Simulation summary

* ZnCdMg2O4 (Amm2): PBE+D3 (remark: doubtful: it includes the strain energy of another functional's geometry) formation energy -1.93 eV per atom